{"formula": "HfF4(100)", "case": "ligand transfer F* + BBr3 → Br* + BFBr2, which hands Br to a top Hf atom (originally bonded to 6 F), surface unit cell of 1.52 nm²", "xc": "RPBE//r²SCAN+rVV10", "remark": "r2SCAN+rVV10 missed its lab check on barriers; a lower path may exist", "activation barrier relative to the adsorbed state [eV]": -0.09, "transition-state energy vs. reactants at infinite separation [eV]": 0.72, "transition-state energy relative to the adsorbed products [eV]": 0.04, "overall barrier including desorption (largest rise from any state to a later one) [eV]": 0.81}
{"formula": "amorphous 10:1:1 indium-gallium-zinc oxide", "case": "O atom (bonded to 3 In at 2.07 to 2.26 Å), defect-free, melt-quenched sample 1", "xc": "r²SCAN", "remark": "such values missed their lab check; a learned potential made the glass", "¹⁷O quadrupole coupling constant (C_Q) [MHz]": 2.39, "EFG asymmetry parameter η": 0.63}
{"formula": "bare TiN(100)", "case": "inhibitor layer of 1-hexyne (bound by BuCCH → C6H9* + ½ H2), 1.78 nm² cell", "xc": "RPBE//r²SCAN+rVV10", "remark": "r2SCAN+rVV10 missed its lab check on layers' densities and losses; its electronic state is in doubt; the full layer is unfavourable at 200 °C and 100 Pa", "reaction energy per added molecule from 5 to 5.6 per nm² [eV]": 1.08, "reaction energy per added molecule from 5.6 to 6.2 per nm² [eV]": 2.30}
{"formula": "bond scission of adsorbed CHNH that gives CH* and NH* on the Al-terminated (100) surface of RuAl", "xc": "RPBE//rev-vdW-DF2", "remark": "not checked against measurements", "reaction energy E_rxn, non-interacting separate adsorbates [eV]": 0.65}
{"formula": "bare monoclinic HfO2(-111)", "case": "surface O atom (bonded to 3 Hf, and to Hf of the adsorbate; 0.5 Å below the adsorbate-free surface's top heavy atom; one of 2 alike) beside the adsorbed product of the step Hf(NEtMe)4 → Hf(NEtMe)3* + NEtMe*, coverage 0.76 per nm²", "xc": "r²SCAN ΔSCF on r²SCAN+rVV10 geometries", "remark": "its lab check passed, but had no case like this; the product may have lower forms", "EB(O 1s) (adsorbate-free surface E_vac = 0, calibrated to one experimental line) [eV]": 535.50, "XPS chemical shift of O 1s from the substrate component [eV]": 0.01, "initial-state term of ΔEB(O 1s) relative to the substrate line [eV]": 0.12, "ΔBE_final(O 1s) vs. substrate peak [eV]": -0.11}
{"formula": "gaseous P(OEt)3", "case": "name: triethoxyphosphine", "xc": "ωB97M-V//ωB97X-D3(BJ)", "change in cation energy upon geometry optimization from the neutral structure [eV]": -1.07}
{"formula": "clean W(110) surface", "case": "reaction HfCp(NMe2)3 → C11H22HfN3* + H* (by C-H scission; HfCp(NMe2)3 = (cyclopentadienyl)tris(dimethylamido)hafnium) at a full inhibitor layer of butanal (bound by butanal → C4H7O* + ½ H2; 4.0 per nm²), 1.48 nm² surface unit cell", "xc": "rev-vdW-DF2//r²SCAN+rVV10", "remark": "not checked against measurements", "ETS − E(separated reactants) [eV]": 1.55, "activation energy from the adsorbed state [eV]": 2.11, "ΔE‡ shift of the TS level by the inhibitor (inhibited − uninhibited, best site on each) [eV]": 4.22}
{"formula": "clean Ru(0001) surface", "case": "reaction Ru(tmm)(CO)3 → C7H5O3Ru* + H* (by C-H scission; Ru(tmm)(CO)3 = tricarbonyl(trimethylenemethane)ruthenium) at a full inhibitor layer of pentanenitrile (bound by BuCN → C5H8N* + ½ H2; 2.5 per nm²), less one molecule per cell,, 10 Pa gas pressure, 1.57 nm² cell", "xc": "transition-state theory on optB88-vdW//r²SCAN+rVV10", "remark": "not checked against measurements; assumes that the H is carried off; with estimated vibrations", "log10(r_net / s⁻¹) per site at 150 °C, competing reactions neglected": 4.2, "log10(r_net / s⁻¹) per site at 250 °C, competing reactions neglected": 4.2, "log10(r_net / s⁻¹) per site at 350 °C, competing reactions neglected": 4.1}
{"formula": "oxidation of the Ga–As bond in the GaAs cluster model GaCl2(H2O)-AsH2 by Br2 in aqueous solution", "case": "stepwise oxidation mechanism, 3 additional explicit waters, etchant concentration 1 mol/L", "xc": "ωB97M-V/SMD//B3LYP-D4", "remark": "this method missed its lab check; includes the metal's uptake of water; the metal may hold too few waters", "relative electronic energy of the pre-reactive complex (separated reactants set to zero) [kJ mol⁻¹]": -51.5, "electronic energy of the first transition state relative to the separated reactants (As-Br forms and Br-Br breaks) [kJ/mol]": -46.5, "electronic energy of the first intermediate relative to the separated reactants (with the bond whole and no new group other than water on the metal after the oxidant has split) [kJ/mol]": -186.7, "electronic energy of the second transition state relative to the separated reactants (As-O forms, As-Br breaks and H transfer) [kJ/mol]": -83.1, "electronic energy of the second intermediate relative to the separated reactants (with the bond whole and no new group other than water on the metal after the oxidant has split) [kJ/mol]": -205.3, "electronic energy of the third intermediate relative to the separated reactants (with the bond whole and no new group other than water on the metal after the oxidant has split) [kJ/mol]": -207.5}
{"formula": "the second transition state in the aqueous cleavage of the Si-O bond of Si(OSiH3)2(NH2)-OSiH3 (a cluster model of silicon oxynitride) by water", "case": "3 further explicit waters, in pure water, associative path; at this point: Si-O breaks and H transfer", "xc": "ωB97M-V/SMD//B3LYP-D4", "WBI(Si–O_leaving)": 0.10, "q_IAO(central Si) [e]": 1.91, "IAO partial charge of the leaving oxygen atom [e]": -1.05}
{"formula": "gaseous GeCl4(NMe3)⁻", "case": "doublet, in loosely held pieces, anion of: tetrachloro(trimethylamine)germanium", "xc": "ωB97X-D3(BJ)", "q_Hirshfeld(Ge) [e]": 0.26, "least positive chlorine partial atomic charge (Hirshfeld) [e]": -0.33, "highest q_Hirshfeld among the Cl atoms [e]": -0.24, "Hirshfeld spin density on Ge": 0.37, "lowest spin population on an individual chlorine atom from Hirshfeld analysis": 0.06, "highest Hirshfeld spin population among the chlorine atoms": 0.21}
{"formula": "the 180° domain wall on (31-40) in wurtzite CuBr", "case": "an IDB* with a kink every 3½ cells, whose step moves those kinks, at -3% biaxial strain across the polar axis", "xc": "r²SCAN+rVV10", "remark": "not checked against measurements", "polarization change from one side of the DW to the other [μC/cm2]": 69.3}
{"formula": "amorphous InGaZnO4 with a low mass density of 4.75 g cm⁻³", "case": "O atom (bonded to 2 Ga and 1 Zn; 3.63 Å from the defect) at interstitial H (charge -1; as a hydroxyl; nearest metals Zn at 2.6 Å, In at 2.7 Å, Ga at 2.7 Å, Zn at 2.8 Å and Ga at 2.9 Å)", "xc": "r²SCAN", "remark": "such values missed their lab check; a learned potential made the glass; metals trap two of the electrons, and in HSE06 such forms are almost never as stable as charge +1; includes a lasting rearrangement of the glass; the sign means little, as η is near 1", "¹⁷O quadrupole coupling constant (C_Q) [MHz]": 4.30, "EFG asymmetry parameter η": 0.90}
{"formula": "NH2 adsorbed on Al-terminated Al3Ta(110)", "xc": "optB88-vdW//rev-vdW-DF2", "remark": "the same calculation in rev-vdW-DF2 missed its lab check", "formation energy relative to NH3(g) and H2(g) [eV]": -1.26}
{"formula": "diamond-cubic Ge", "sg": "Fd-3m", "case": "B on Ge's site, at the measured lattice, charge -1, Td symmetry", "xc": "GGA-PBEsol", "mean B–Ge distance over 4 neighbors of the defect B atom in a 64-site cell with one k-point [angstrom]": 2.142}
{"formula": "polar orthorhombic (Pca21) HfO2 with Sr on 3.12% of the cation sites and compensating vacancies on 1.56% of the O sites", "case": "one Hf31SrO63 quasi-random supercell as a single-domain (111) film, equibiaxial strain of -1%, Voigt axes set with 1 on the long axis and 3 on the polarization vector counted from the fluorite structure", "xc": "r²SCAN+rVV10", "remark": "not checked against measurements", "stiffness coefficient C44 [GPa]": 97, "stiffness coefficient C55 [GPa]": 96, "stiffness coefficient C66 [GPa]": 132}
{"formula": "4-formula-unit SrTiO3 perovskite supercell with 1 Zr substituted for Ti", "case": "(110) epilayer with +2% biaxial strain, sp. gr. P1", "xc": "r²SCAN+rVV10", "remark": "not checked against measurements; for one orientation of the dopants", "fractional contribution of oxygen to the valence band edge": 0.98, "normalized projection of the CBM onto Ti atoms": 0.90, "normalized projection of the CBM onto O atoms": 0.08}
{"formula": "amorphous HfO2 film on amorphous InGaZn4O7", "case": "Hf atom (bonded to 6 O at 1.96 to 2.16 Å; 6.0 Å into the amorphous HfO2 from the interface) in a stack", "xc": "r²SCAN ΔSCF on HSE06 geometries", "remark": "atoms' shifts narrowly missed their lab check; one small model of the interface; the frozen core made Hf's shifts 21% too large in test molecules", "EB − ⟨EB⟩ for Hf 4f (average taken inside the amorphous HfO2) [eV]": -0.64}
{"formula": "one additional Na atom in a low-density amorphous SiO2 network", "case": "net charge +1, Fermi energy at midgap, cell average over ground-state sites", "xc": "DD-PBE0 on r²SCAN geometries", "remark": "not checked against measurements; the glass is a bond-switching model", "solution energy with a gas-phase Na atom as reference [eV]": -3.39}
{"formula": "gas-phase oxidative addition Ir(acac)(CO) + N2H4 → Ir(acac)(NH2)2(CO)", "case": "acac: acetylacetonate", "xc": "transition-state theory with Eckart tunneling on ωB97M-V//ωB97X-D3(BJ)", "remark": "this method missed its lab check on rates; spin-contaminated; may be far slower at low pressure", "common logarithm of the high-pressure limiting rate coefficient in cm³ molecule⁻¹ s⁻¹ at 100 °C": -16.3, "common logarithm of the high-pressure limiting rate coefficient in cm³ molecule⁻¹ s⁻¹ at 200 °C": -15.9, "common logarithm of the high-pressure limiting rate coefficient in cm³ molecule⁻¹ s⁻¹ at 300 °C": -15.6, "common logarithm of the high-pressure limiting rate coefficient in cm³ molecule⁻¹ s⁻¹ at 400 °C": -15.4}
{"formula": "N + Co system (two neutral atoms in free space)", "case": "lowest-lying state found, taken as positive with the positive pole at Co", "xc": "scalar-relativistic r²SCAN", "dipole at 0.4 Å internuclear separation [D]": -1.80, "dipole at 0.45 Å internuclear separation [D]": -0.63, "dipole at 0.5 Å internuclear separation [D]": -0.50, "dipole at 0.6 Å internuclear separation [D]": -1.73, "dipole at 0.7 Å internuclear separation [D]": -1.99, "dipole at 0.8 Å internuclear separation [D]": -1.89}
{"formula": "He + Mn system (two neutral atoms in free space)", "case": "lowest-energy state found, separate α and β spatial orbitals", "xc": "scalar-relativistic r²SCAN", "number of spin-up minus spin-down electrons with the atoms 0.05 Å apart": 3, "number of spin-up minus spin-down electrons with the atoms 0.07 Å apart": 3, "number of spin-up minus spin-down electrons with the atoms 0.1 Å apart": 3, "number of spin-up minus spin-down electrons with the atoms 0.125 Å apart": 3, "number of spin-up minus spin-down electrons with the atoms 0.15 Å apart": 3, "number of spin-up minus spin-down electrons with the atoms 0.2 Å apart": 3}
{"formula": "a shorted capacitor of tetragonal (P4mm) PbTiO3 (001) between RuO2-ended SrRuO3(001) electrodes", "case": "17 cation planes thick, ending in PbO, at -3% biaxial strain, cubic perovskite SrRuO3 strained to fit the film, abrupt single-domain model", "xc": "PBEsol on r²SCAN+rVV10 geometries", "remark": "the same calculation in HSE06 missed its lab check; sensitive to spin; carriers spilled into the film in r2SCAN+rVV10, so barriers and fields reflect a pinned band edge, not the interface", "electron injection barrier at the electrode from which the polarization points away [eV]": 1.41, "electron Schottky barrier height with polarization pointing toward the interface [eV]": -0.30, "hole SBH at the interface on the tail side of the polarization vector [eV]": 0.29, "EF − EV at the interface that the polarisation points towards [eV]": 2.01}
{"formula": "O-deficient t-HfO2 (P42/nmc) with 3.12% of O sites vacant and uncompensated", "case": "lattice-matched to the (001) plane of the polar phase at 0% biaxial strain, in its own lowest-energy orientation, Hf32O62 supercell", "xc": "r²SCAN+rVV10", "average QTAIM atomic charge of Hf [e]": 2.66, "average QTAIM atomic charge of O [e]": -1.37}
{"formula": "SiC", "sg": "P6_3mc", "case": "substitutional B on the Si site at the (3,1) single Shockley stacking fault on the (0001) plane, polytype 4H, Zhdanov indices listed towards the silicon face, defect charge -1, with respect to its bulk h site on whichever side of the polar fault is lower in energy", "xc": "HSE06 on r²SCAN geometries (VASP)", "remark": "not checked against measurements; uncertain by about 0.005 eV from the potential step across the fault", "relative defect energy ΔE at a cubic (k) site 0.9 Å from the fault mid-plane towards the anion-polar face [eV]": -0.012, "site energy at 1.6 Å from the fault center toward the cation face (hexagonal stacking) [eV]": -0.056}
{"formula": "Rb + Re system (two neutral atoms in free space)", "case": "zero of energy at infinitely separated atoms, lowest electronic state obtained", "xc": "scalar-relativistic Hartree-Fock", "remark": "not checked against measurements", "pair interaction energy at an interatomic distance of 0.8 Å [eV]": 589.8, "pair interaction energy at an interatomic distance of 0.9 Å [eV]": 369.2, "pair interaction energy at an interatomic distance of 1 Å [eV]": 236.3}
{"formula": "cubic diamond (C)", "case": "boron-vacancy complex, in the lowest-energy configuration along its migration path", "xc": "HSE", "remark": "the same calculation in r2SCAN missed its lab check", "algebraically smallest eigenvalue of Pij, the elastic dipole tensor, in the -1 charge state with EF at the valence-band edge (positive if the crystal expands) [eV]": -8.6, "P2 (principal elastic dipole components ordered P1 ≤ P2 ≤ P3, positive = expansive), q = -1, EF = E_VBM [eV]": 9.4, "largest elastic dipole eigenvalue at charge -1, Fermi energy at the valence-band maximum (positive if the lattice expands) [eV]": 9.4}
{"formula": "a-SiO2 (4.1 OH/nm²)", "case": "C atom (in a molecule with no bond to the surface; bonded to 2 H and 2 C; one of 2 alike) of intact adsorbed trimethyl(pyrrolidino)silane, at a coverage of 0.69/nm²", "xc": "HSE06 ΔSCF on r²SCAN+rVV10 geometries", "remark": "not checked against measurements; one small patch, and a learned potential made the glass; the surface is metastable, as it has a lower form; at best metastable, as a reacted form is lower", "core-level C 1s binding-energy shift (relative to C bonded to 2 H and 2 C in gaseous SiMe3(NC4H8)) [eV]": -0.27}
{"formula": "β-Si3N4(0001) with 6.0 Cl and 6.0 NH per nm²", "case": "(dimethylamino)trimethylsilane adsorbed, 1.50 nm² cell", "xc": "transition-state theory on HSE06-D3(BJ)//r²SCAN+rVV10", "remark": "not checked against measurements", "log10 of the first-order rate constant for molecular desorption in s⁻¹ at 150 °C": 11.8, "log10 of the first-order rate constant for molecular desorption in s⁻¹ at 250 °C": 12.7}
{"formula": "InP (F-43m) with Be on 6.25% of the In sites (1.2×10²¹ cm⁻³)", "case": "periodic array of neutral dopants, at the undoped r2SCAN+rVV10 lattice, no spin-orbit coupling", "xc": "HSE06 on r²SCAN geometries", "remark": "not checked against measurements", "VBM energy of the doped crystal relative to the pristine VBM, after alignment at the host cores [eV]": 0.101, "VBM spectral weight [%]": 96, "beryllium character of the valence band edge [%]": 0.8, "ΔE_CBM (doped minus undoped, host cores aligned) [eV]": 0.087, "Bloch character retained by the conduction band edge [%]": 99, "percentage contribution of beryllium to the conduction band minimum (CBM) [%]": 1.5}
{"formula": "amorphous Ga-Zn mixed oxide with a molar Ga-to-Zn ratio of 1:5", "case": "O atom (bonded to 1 Ga and 2 Zn; 3.18 Å from the defect) at an O vacancy (charge 0; the missing O was bonded to 1 Ga and 3 Zn; nearest metals Zn at 1.3 Å, Zn at 1.6 Å, Zn at 1.8 Å, Ga at 2.3 Å and Zn at 3.3 Å)", "xc": "HSE06 on r²SCAN geometries", "remark": "such values missed their lab check; a learned potential made the glass", "¹⁷O quadrupole coupling constant (C_Q) [MHz]": 5.55}
{"formula": "reactant complex of the gas-phase reaction Ru(C2H5)Cp(CO) + Si(OH)3(Si(OH)3) → Ru(Si(OH)3)2(C2H5)Cp(CO)", "case": "singlet; second reactant: a molecular model of an oxygen vacancy, which is an Si-Si bond; surface modeled: silica", "xc": "r²SCAN-D4//ωB97X-D3(BJ)", "remark": "not checked against measurements", "enthalpy at 298 K with respect to the infinitely separated reactants [kJ mol⁻¹]": -46.5}